Computed values

At the PBEsol level, rhombohedral YScO2 (space group R-3m) shows a mean atomic volume of 16.3 A^3/atom.
According to HSE06, monoclinic Mg2SnPbS2Se2 (space group Cm) has a calculated Eg of 1.54 eV.
At the PBEsol level, cubic NaSrBi (space group F-43m) shows a mean atomic volume of 37.9 A^3/atom.
According to PET-OMAD-S (machine-learned potential), Sc2Ni2Ge (space group Immm) (+1% biaxial strain in the (010) plane) has a mean atomic volume of 15.5 A^3/atom.
According to PBEsol, Hf2RuRh (space group Fm-3m) (on the lattice of Ti2RuRh) has a DOS near EF (about ±0.2 eV) of 0.612 states/eV per atom and a Fermi velocity averaged over the Fermi surface of 5.106 10⁵ m/s.
At the r2SCAN level, Ba4SeTe3 (space group Cmmm) (-1.6% biaxial strain in the (001) plane) shows a maximum first-shell Te–neighbour separation r_max of 3.538 angstrom and a strain perpendicular to the (001) plane of 1.199 %.
At the rVV10 level, rhombohedral Y6BiO12 (space group R-3) (uniaxial [0001] strain of -2.4%) shows a calculated Eg of 0.00 eV.
At the PBEsol level, tetragonal Ba4SiP (space group P4/mmm) (remark: without LO-TO splitting) shows a highest optical phonon frequency at Γ of 216 cm⁻¹.
According to HSEsol, cubic Li3Ga (space group Fm-3m) ((110) in-plane biaxial strain of -3.6%, no out-of-plane cell relaxation) has a DOS near EF (about ±0.2 eV) of 0.318 states/eV per atom, a Fermi velocity averaged over the Fermi surface of 9.796 10⁵ m/s, an E_strain of 9.741 meV per atom and a mean in-plane stress σ∥ (positive = tensile) of -3.178 GPa.
At the r2SCAN+SOC level, orthorhombic BaSrCdF6 (space group Imm2) shows a mean atomic volume of 16.2 A^3/atom.
According to HSE06, tetragonal Ag2CuRu (space group P4mm) has a lowest zone-centre optic mode frequency (negative when imaginary) of 70.46 cm⁻¹.
According to PET-MAD-S 1.6 (machine-learned potential), rhombohedral ZnZrF6 (space group R-3) has a ΔEf of -3.51 eV atom⁻¹.
According to r2SCAN, BaZn2Ge2 (space group I4/mmm) has a DOS near EF (about ±0.2 eV) of 0.177 states/eV per atom, an isotropically averaged Drude plasma energy of 3.302 eV, a free-carrier plasma energy in the ab plane of 3.562 eV, a Drude ħω_p (c-axis component) of 2.708 eV, a directionally averaged resistivity–mean free path product of 37.62 10⁻¹⁶ Ω m² and a product of resistivity and electron mean free path in the ab plane of 34.03 10⁻¹⁶ Ω m².
At the HSE06 level, tetragonal KNa3Se2 (space group P-4m2) shows a calculated Eg of 2.95 eV.
At the HSE06 level, tetragonal AgHg2AlTe4 (space group I-42m) shows a calculated direct gap Eg,dir of 0.918 eV.
According to HSE06, tetragonal Cd2SnSiAs4 (space group I-42m) has a lowest zone-centre optic mode frequency (negative when imaginary) of 52.25 cm⁻¹.
At the TM level, Zn2SnSiN4 (space group I-4) shows an electron effective mass of 0.19 m_0.
At the PET-OMAD-S (machine-learned potential) level, monoclinic Al5P2As3 (space group Cm) (remark: without LO-TO splitting) shows a highest optical phonon frequency at Γ of 420 cm⁻¹.
According to r2SCAN+D3(BJ)-ATM, lithium niobite (LiNbO2) (uniaxial [11-20] strain of -2%) has an E_strain of 5.202 meV per atom and a σ (uniaxial, tension positive) of -8.953 GPa.
At the PBEsol level, tetragonal SrCuZnGa2 (space group I-4m2) (fixed SrAuZnGa2 cell) shows a DOS near EF (about ±0.2 eV) of 0.465 states/eV per atom, an isotropically averaged Drude plasma energy of 5.672 eV, a free-carrier plasma energy in the ab plane of 5.528 eV, a Drude ħω_p (c-axis component) of 5.950 eV, a directionally averaged resistivity–mean free path product of 11.78 10⁻¹⁶ Ω m² and a product of resistivity and electron mean free path in the ab plane of 11.42 10⁻¹⁶ Ω m².
According to LDA, trigonal IrAgCu2Al4 (space group P3m1) has a DOS near EF (about ±0.2 eV) of 0.234 states/eV per atom.
At the Tersoff (force field) level, zinc blende GaAs (uniaxial [001] strain of +4.5%) shows an E_strain of 13.92 meV per atom and a σ (uniaxial, tension positive) of 4.482 GPa.
According to EV93, tetragonal Rb2VF4 (space group I4/mmm) has a largest atomic spin magnetic moment of 2.692 μB.
According to r2SCAN-L, tetragonal ScSnTe (space group P4/nmm) has a DOS near EF (about ±0.2 eV) of 0.491 states/eV per atom.
At the SG4 level, zinc blende HgTe (uniaxial [111] strain of +2%, laterally clamped) shows a lowest zone-centre optic mode frequency (negative when imaginary) of 103.2 cm⁻¹.
At the r2SCAN level, tetragonal ScSbSe (space group I4/mmm) (remark: without LO-TO splitting) shows a highest optical phonon frequency at Γ of 217 cm⁻¹.
According to PBEsol, monoclinic NaLi3Sr2Se4 (space group Cm) has a ΔEf of -1.53 eV atom⁻¹.
According to PBEsol, scheelite-type ScVO4 ((001) in-plane biaxial strain of +1.5%, no out-of-plane cell relaxation) has a static k value of 26.5.
According to HISS, cubic ZrMnCoSi (space group F-43m) has a calculated Eg of 1.86 eV.
According to vdW-DF-C09, NaMgAuF6 (space group P312) (remark: doubtful: the cells may be in different spin or electronic states, so their differences needn't come from the stated change) has a lowest zone-centre optic mode frequency (negative when imaginary) of -70.64 cm⁻¹.
At the HSE06 level, monoclinic Rb2Li2ThO4 (space group C2/m) ((010) in-plane biaxial strain of +2.25%, no out-of-plane cell relaxation) shows a calculated direct gap Eg,dir of 4.833 eV.
At the MACE-MPA-0 (machine-learned potential) level, rhombohedral CaTiO3 (space group R-3) shows a ΔEf of -3.28 eV atom⁻¹. As measured, CaTiO3 (Pnma) has a formation enthalpy of -1660.6 kJ/mol (298 K).